r²SCAN+SOC run on Ti2MoAu (space group Fm-3m, #225) finished: DOS near EF (about ±0.4 eV) = 0.814 states/eV per atom
HSE06 run on Cs3IrF6 (space group C2/m, #12), point defect F_i^0, supercell size: 30 atoms, reference: pure elements (remark: doubtful: it includes the strain energy of another functional's geometry) finished: E_form = -1.74 eV
HSE06 run on Ti2InS (space group R3m, #160) finished: calculated band gap = 0.00 eV
PBEsol+DMFT run on YV2Al4 (space group I4/mmm, #139) finished: highest long-lived on-site d-electron moment in the paramagnetic (PM) phase = 0.399 Bohr magnetons, maximum equal-time d-shell moment = 1.986 Bohr magnetons, m*/m_band = 1.335
PBEsol run on Au3AgCu2 (space group P4/mmm) finished: atomic volume = 15.1 Å^3/atom
PBEsol run on BaYPt2P2 (space group P-3m1, #164), (11-20) slab, 4.1 Å thin film finished: calculated band gap = 0.00 eV
PBEsol+DMFT run on Ca2CuO3 (space group Immm), Se substituting for Cu, 1 in 5 (remark: doubtful: the run may have ended in a false, metastable or unconverged electronic or spin state) finished: highest long-lived on-site d-electron moment in the paramagnetic (PM) phase = 0.591 Bohr magnetons
r²SCAN+SOC run on Mg4Ta3TiN8 (space group R-3m), neutral N vacancy (next to 3 Mg, 2 Ta and 1 Ti), 32-atom cell, from the pure elements (remark: doubtful: it includes the strain energy of another functional's geometry) finished: E_form = 3.61 eV
r2SCAN run on Ti2InN MAX phase, point defect Zr_Ti, on 1 of 16 sublattice sites finished: energy of substitution = 0.26 eV
r2SCAN run on RbK2TeH (space group P4/mmm, #123), point defect Bi_Te, on 1 of 8 sublattice sites finished: energy of substitution = 2.79 eV
r²SCAN+D3(BJ) run on TaWS3Se (space group Pm) finished: cell length a = 5.694 Å, lattice constant b = 3.281 Å, unit cell dimension c = 12.40 Å
r2SCAN run on Cd5S2Te3 (space group Imm2, #44), point defect V_Cd^0 (next to 4 Te), supercell size: 30 atoms finished: calculated maximum gap around the Fermi energy = 0.818 eV, calculated HOMO-LUMO gap = 0.000 eV
r2SCAN run on triclinic CaGe2O5, point defect Lu_Ca, on 1 of 4 sublattice sites finished: cell length a = 5.385 Å, lattice constant b = 5.612 Å, unit cell dimension c = 6.906 Å, doped-site bond distance d_avg, averaged over the 8 nearest neighbours = 2.388 Å, ΔV_atom/V_atom = 0.938 %
SevenNet-0 (machine-learned potential) run on Hf2Ni2Ga (space group P4/mbm, #127) (remark: without LO-TO splitting) finished: maximum zone-center phonon frequency (no LO-TO splitting) = 236 1/cm
r²SCAN+rVV10 run on Ga8Al4As2BiSb9 (space group Pm, #6), near configuration (remark: doubtful: it includes the strain energy of another functional's geometry) finished: pair interaction energy (negative = attractive) = -0.005 eV
r²SCAN+D3(BJ)+SOC run on HfNb2Sn (space group P2_1/m, #11), (010) slab, 3.6 Å thin film finished: workfunction = 3.64 eV
MS0 run on HfTaAl4 (space group F-43m), Ti substituting for Hf, 1 in 4 finished: DOS near EF (about ±0.4 eV) = 0.459 states/eV per atom
r2SCAN run on K3RbLi4Te4 (space group I4mm, #107) finished: atomic volume = 30.7 Å^3/atom
r2SCAN run on BaCu2Sb2Se6 (space group P-1, #2), point defect V_Se^0 (next to 1 Cu and 2 Sb), supercell size: 33 atoms finished: mean outward NN displacement Δr around the defect = -0.358 Å, largest displacement magnitude among host-lattice atoms = 1.288 Å
HSE06 run on Y4CTe2 (space group C2/m) finished: calculated band gap = 0.00 eV
HISS run on HfSnPt2Se8 (space group P-1) finished: DOS near EF (about ±0.4 eV) = 0.098 states/eV per atom
r2SCAN run on La4Ni3O8 (space group Fmmm), P substituting for O (site 1 of 3), 1 in 16 finished: cell length a = 5.671 Å, lattice constant b = 5.671 Å, unit cell dimension c = 26.52 Å, doped-site bond distance d_avg, averaged over the 2 nearest neighbours = 2.078 Å, ΔV_atom/V_atom = 4.880 %
HISS run on LiHSe (lithium hydrogen selenide) (space group Cc, #9), point defect As_Se, on 1 of 24 sublattice sites finished: calculated maximum gap around the Fermi energy = 2.564 eV, calculated HOMO-LUMO gap = 2.564 eV, total spin magnetic moment of the cell = 1 Bohr magnetons
PET-OMat-S (machine-learned potential) run on IrGaAl4 (space group Fddd), Ru substituting for Ir, 1 in 4 finished: energy of substitution = 1.20 eV
HSE06+D3 run on SiP (silicon phosphide) (space group R3m, #160), two-dimensional (2D) nanosheet, number of layers: 1 finished: EA = 4.30 eV
r2SCAN run on MgZrPdZn (space group F-43m), (110) surface, 13.7 Å film finished: surface formation energy = 1.51 J m-2
r2SCAN run on Mg2Cd3Zn3S8 (space group Pm, #6), point defect V_Cd^0 (site 1 of 3), supercell size: 32 atoms (remark: doubtful: the moment doesn't fit the electron count, so bands are partly filled on this k-mesh) finished: total spin magnetic moment of the cell = 1.799 Bohr magnetons, largest single-site spin moment (m_max) = 0.307 Bohr magnetons
mTASK run on zinc-blende cadmium(II) sulfide (space group F-43m, #216) finished: calculated maximum gap around the Fermi energy = 2.907 eV, calculated HOMO-LUMO gap = 2.907 eV [measured: band gap = 2.42 eV (sphalerite, 298 K)]
r²SCAN+SOC run on Pt2NiAl3 (space group R3m) finished: DOS near EF (about ±0.4 eV) = 0.473 states/eV per atom
HSE06 run on orthorhombic KH2N (space group P2_12_12), K-site Rb, substitution level 1/16 finished: cell length a = 4.619 Å, lattice constant b = 5.513 Å, unit cell dimension c = 4.314 Å, doped-site bond distance d_avg, averaged over the 12 nearest neighbours = 3.018 Å, ΔV_atom/V_atom = 0.799 %
PBEsol+DMFT run on RhPdNiAl (space group F-43m), (110) surface, 4.2 Å film finished: highest long-lived on-site d-electron moment in the paramagnetic (PM) phase = 0.778 Bohr magnetons, maximum equal-time d-shell moment = 1.130 Bohr magnetons, m*/m_band = 3.237
PBEsol run on ScMoO2 (space group R-3m, #166) finished: formation energy per atom = -2.17 eV atom⁻¹